Calculated properties

Within PBEsol on r²SCAN+rVV10 geometries, tetragonal (P4mm) PbZr0.5Ti0.5O3(001) sandwiched between short-circuited Cr(001) electrodes (16 cation planes thick, ending in (Zr,Ti)O2 below and PbO above, ordered alloy, bcc Cr strained to fit the film, abrupt single-domain model, polarized away from the top interface) (remark: the same calculation in HSE06 missed its lab check; sensitive to spin; carriers spilled into the film in r2SCAN+rVV10, so barriers and fields reflect a pinned band edge, not the interface; electrons in the film probably pin an interface's barrier) is found to have a conduction-band offset from the electrode Fermi level (P away from the interface) of 0.17 eV, an electron barrier height for polarization directed toward the interface of -0.10 eV, a hole SBH at the interface on the tail side of the polarization vector of 2.23 eV and a p-type Schottky barrier with polarisation pointing towards the interface of 2.50 eV.
a ferroelectric Pca2_1 HfO2(001) film sandwiched between Ti-terminated TiN(111) electrodes under short-circuit conditions (8 cation planes thick, rock-salt TiN strained to fit the film, abrupt single-domain model, polarization counted from cubic fluorite, with 1/2 O added for each outermost cation at its top interface, polarized toward the top interface) was studied in spin-polarized r²SCAN+rVV10 on geometries relaxed without spin (remark: the same calculation in HSE06 missed its lab check), where its conduction-band offset from the electrode Fermi level (P away from the interface) equals 1.05 eV, its electron barrier height for polarization directed toward the interface equals 0.87 eV, its hole SBH at the interface on the tail side of the polarization vector equals 3.91 eV and its p-type Schottky barrier with polarisation pointing towards the interface equals 4.09 eV.
Within r²SCAN+rVV10, a short-circuited Ru(0001)/ZrO2(111)/Ru(0001) capacitor with a polar Pca2_1 film (6 cation planes thick, hcp Ru strained to fit the film, abrupt single-domain model, polarization counted from cubic fluorite, with 1 O added for each outermost cation at its top interface, polarized away from the top interface) (remark: the same calculation in HSE06 missed its lab check) is found to have a conduction-band offset from the electrode Fermi level (P away from the interface) of 2.49 eV, an electron barrier height for polarization directed toward the interface of 1.94 eV, a hole SBH at the interface on the tail side of the polarization vector of 1.89 eV and a p-type Schottky barrier with polarisation pointing towards the interface of 2.45 eV.
a shorted capacitor of polar (Pca21) ZrO2 (001) between W(110) electrodes (8 cation planes thick, bcc W strained to fit the film, abrupt single-domain model, polarization counted from cubic fluorite, with 1/2 F added for each outermost cation at its top interface, polarized away from the top interface) was studied in PBEsol with a finer k-mesh on r²SCAN+rVV10 geometries (remark: the same calculation in HSE06 missed its lab check), where its conduction-band offset from the electrode Fermi level (P away from the interface) equals 1.07 eV, its electron barrier height for polarization directed toward the interface equals 1.62 eV, its hole SBH at the interface on the tail side of the polarization vector equals 2.78 eV and its p-type Schottky barrier with polarisation pointing towards the interface equals 2.23 eV.
a shorted capacitor of polar (Pca21) Hf0.5Zr0.5O2 (001) between Ti-ended TiN(111) electrodes (8 cation planes thick, ordered alloy, rock-salt TiN strained to fit the film, abrupt single-domain model, polarization counted from cubic fluorite, with Nb in place of the metal of the electrode's first plane at its top interface, polarized toward the top interface) was studied in LDA on r²SCAN+rVV10 geometries (remark: the same calculation in HSE06 missed its lab check), where its conduction-band offset from the electrode Fermi level (P away from the interface) equals 0.79 eV, its electron barrier height for polarization directed toward the interface equals 1.55 eV, its hole SBH at the interface on the tail side of the polarization vector equals 3.22 eV and its p-type Schottky barrier with polarisation pointing towards the interface equals 2.46 eV.
Within PBEsol with a finer k-mesh on r²SCAN+rVV10 geometries, a wurtzite Al0.67Sc0.33N(0001) thin-film capacitor with its top and bottom Pt(111) electrodes shorted together (t = 8 cation planes, chain-ordered alloy with zigzag chains of the less abundant cation, fcc Pt lattice-matched to the film by strain, abrupt single-domain model, 1 ML Al replacing the outermost electrode plane at the top interface, P away from the top interface) (remark: the same calculation in HSE06 missed its lab check; an electrode reconstructed) is found to have a conduction-band offset from the electrode Fermi level (P away from the interface) of 1.80 eV, an electron barrier height for polarization directed toward the interface of 1.85 eV, a hole SBH at the interface on the tail side of the polarization vector of 1.04 eV and a p-type Schottky barrier with polarisation pointing towards the interface of 1.00 eV.